{"compound": "cubic double perovskite NbAlSr₂O₆", "system": "Ti atom occupying a Nb lattice site (TiNb), in the growth regime where the defect forms most readily", "method": "r2SCAN with HSE06 band edges", "ΔEf(q = 0) with the Fermi energy at the VBM [eV]": 1.08, "ΔEf(q = -1) with the Fermi energy at the VBM [eV]": 1.85}
{"compound": "Mg3Nb2O8", "space_group": "Cmce", "system": "Ti on Nb's site, in the growth that favours it most", "method": "r2SCAN with HSE06 band edges", "ΔEf(q = +2) with the Fermi energy at the VBM [eV]": 0.71, "ΔEf(q = 0) with the Fermi energy at the VBM [eV]": 1.60, "ΔEf(q = -1) with the Fermi energy at the VBM [eV]": 3.34}
{"compound": "ε-Bi₂O₃", "system": "C atom occupying an O lattice site (CO), at (0.13, 0.06, 0.83), Wyckoff 8e, for the growth condition that minimizes the defect's E_f", "method": "r2SCAN with HSE06 band edges", "remark": "further charges may be stable", "ΔEf(q = +2) with the Fermi energy at the VBM [eV]": 0.27}
{"compound": "orthorhombic Ba₂OSe", "space_group": "Pmn2₁, orthorhombic", "system": "vacant O site (VO), in the growth regime where the defect forms most readily", "method": "r2SCAN+rVV10 with HSE06 band edges", "remark": "further charges may be stable", "ΔEf(q = +2) with the Fermi energy at the VBM [eV]": -3.53, "ΔEf(q = +1) with the Fermi energy at the VBM [eV]": -2.22, "ΔEf(q = 0) with the Fermi energy at the VBM [eV]": 0.26}
{"compound": "orthorhombic AgSrAsO₄", "space_group": "Cmcm, orthorhombic", "system": "Cr atom occupying an As lattice site (CrAs), equilibrated with the crystal's decomposition phases", "method": "r2SCAN with HSE06 band edges", "ΔEf(q = 0) with the Fermi energy at the VBM [eV]": 1.04}
{"compound": "BaNbSbO6", "space_group": "P-31c", "system": "Nb on Sb's site, in the growth that favours it most", "method": "r2SCAN with HSE06 band edges", "remark": "Its formation energy is below zero at every Fermi level, so either the crystal takes up this defect in bulk, or a competing phase that would limit it isn't listed", "ΔEf(q = 0) with the Fermi energy at the VBM [eV]": -0.40}
{"compound": "monoclinic WScN₃", "space_group": "P2₁/m, monoclinic", "system": "N self-interstitial (Nᵢ), equilibrated with the crystal's decomposition phases", "method": "r2SCAN with HSE06 band edges", "remark": "further charges may be stable", "ΔEf(q = +2) with the Fermi energy at the VBM [eV]": -0.23}
{"compound": "monoclinic KBOF₂", "space_group": "P2₁/c, monoclinic", "system": "S atom occupying a F lattice site (SF), at (0.09, 0.72, 0.37), Wyckoff 4e, for the growth condition that minimizes the defect's E_f", "method": "r2SCAN with HSE06 band edges", "ΔEf(q = +2) with the Fermi energy at the VBM [eV]": -1.82, "ΔEf(q = +1) with the Fermi energy at the VBM [eV]": -0.36}
{"compound": "monoclinic NbLaCa₂O₆", "space_group": "Pc, monoclinic", "system": "Ca on the La site (CaLa), in the growth regime where the defect forms most readily", "method": "r2SCAN with HSE06 band edges", "ΔEf(q = 0) with the Fermi energy at the VBM [eV]": 1.21, "ΔEf(q = -1) with the Fermi energy at the VBM [eV]": 2.27}
{"compound": "BiScO3", "space_group": "R3c", "system": "Fe on Sc's site, in the growth that favours it most", "method": "r2SCAN with HSE06 band edges", "remark": "further charges may be stable", "ΔEf(q = +1) with the Fermi energy at the VBM [eV]": -0.98, "ΔEf(q = 0) with the Fermi energy at the VBM [eV]": 0.16}
{"compound": "alpha-PbO2-type SnO2", "space_group": "Pbcn", "system": "Co on Sn's site, in the growth that favours it most", "method": "r2SCAN with HSE06 band edges", "remark": "further charges may be stable", "ΔEf(q = +2) with the Fermi energy at the VBM [eV]": -0.10}
{"compound": "trigonal AgAsTeO₆", "space_group": "P-31c, trigonal", "system": "Te on the As site (TeAs), equilibrated with the crystal's decomposition phases", "method": "r2SCAN with HSE06 band edges", "remark": "further charges may be stable", "ΔEf(q = +1) with the Fermi energy at the VBM [eV]": -0.53, "ΔEf(q = -1) with the Fermi energy at the VBM [eV]": 3.79}